First-principles data

Calculations on Al₄Zn₇Cd₃Se₁₅ in No. 1 with r²SCANh yield a formation energy per atom of -0.89 eV/atom. Calculations on ZnNb4S8 in P63mc with r2SCAN yield a density of 4.38 g/cm3, an energy relative to the most stable decomposition products of 35 meV/atom, an E_coh per atom of 5.11 eV/atom and a D(E_F) of 0.46 per eV per atom.